At the r²SCAN level, a Fe substitutional on Ru (FeRu) in 4H-barium ruthenate (P6<sub>3</sub>/mmc) (substituted fraction x = 1/8) shows an average bond length at the dopant site (6 nearest neighbors) of 2.027 Å.

According to r2SCAN+SOC, Au3CuIn (Pmmn) has an atomic volume of 18.2 Å³/atom.

At the HSE03 level, the CaCu<sub>2</sub>Ge<sub>2</sub>Sc(11-20) surface (P-3m1) (film 6.3 angstroms in thickness) (remark: doubtful: it includes the strain energy of another functional's geometry) shows a surface energy per unit area of 1.36 J/m².

At the r2SCAN+SOC level, the Mg<sub>2</sub>SSe<sub>4</sub>Zn<sub>3</sub>(11-20) surface (R3m) (film 6.0 angstroms in thickness) (remark: doubtful: it includes the strain energy of another functional's geometry) shows a surface energy per unit area of 0.49 J/m².

According to r2SCAN+rVV10, a neutral Br vacancy defect (Va<sub>Br</sub>) in Br<sub>6</sub>MnTlV (P312) (27-site supercell, all Δμ = 0 relative to the elemental phases) (remark: doubtful: it includes the strain energy of another functional's geometry) has an energy of formation of 1.54 eV.

According to GGA-PBEsol, Al<sub>3</sub>Ni<sub>3</sub>Ru<sub>2</sub>Si<sub>2</sub> (Amm2) has an atomic volume of 12.0 Å³/atom.

At the GGA-PBEsol level, Ag<sub>3</sub>Au<sub>3</sub>GaIn<sub>2</sub>Y<sub>3</sub> (Imm2) shows a mass per unit volume of 10.31 g/cm^3, a mean nearest-neighbor separation of 2.886 Å, a unit cell dimension a of 4.850 Å, a unit-cell parameter b of 14.46 Å, a unit-cell parameter c of 6.799 Å and an average distance from In to its 8 nearest neighbors of 3.008 Å.

At the HSE06 level, Zr4AuAg (P4/mmm) shows a mean density of states in a window of roughly ±0.2 eV centred on E<sub>F</sub> of 0.359 states/eV per atom.

According to r²SCAN, the HfPTe(010) surface (Immm) (film 11.1 angstroms in thickness) has a work function of 4.95 eV.

According to vdW-DF3-opt1, a La substitutional on Y (LaY) in As<sub>2</sub>CuY<sub>2</sub> (P6<sub>3</sub>/mmc) (substituted fraction x = 1/12) has a mean density of states in a window of roughly ±0.4 eV centred on E<sub>F</sub> of 0.319 states/eV per atom.

At the EAM (force field) level, the MoTa<sub>3</sub>(100) surface (Pmma) (film 11.5 angstroms in thickness) shows a surface energy per unit area of 2.07 J/m².

At the HSE06 level, the Bi<sub>2</sub>SSe<sub>2</sub>(001) surface (Pnma) (film 5.8 angstroms in thickness) shows a computed smallest direct gap of 1.545 eV.

At the OFR2 level, a neutral Al vacancy defect (VAl) (next to 2 Al, 2 As and 4 P) in Al<sub>2</sub>AsP (C2/m) (32-site supercell, all Δμ = 0 relative to the elemental phases) (remark: doubtful: it includes the strain energy of another functional's geometry) shows an energy of formation of 1.68 eV.

According to rMS-RPBEl, the neutral Ba self-interstitial (Ba<sub>i</sub>) in Ba<sub>3</sub>Fe<sub>2</sub>O<sub>5</sub>Te (P4/mmm) (33-site supercell, all Δμ = 0 relative to the elemental phases) (remark: not the ground state; doubtful: it includes the strain energy of another functional's geometry) has an energy of formation of 2.99 eV.

At the r2SCAN+rVV10 level, a neutral S vacancy defect (VS) (site 1 of 2) in Cd<sub>5</sub>S<sub>2</sub>Se<sub>4</sub>Zn (Cm) (36-site supercell, all Δμ = 0 relative to the elemental phases) shows an energy of formation of 3.10 eV.

According to HSE06+D3(BJ), a sheet of zinc metastannate (R3m) (1-layer) (remark: doubtful) has an ionization potential of 6.20 eV.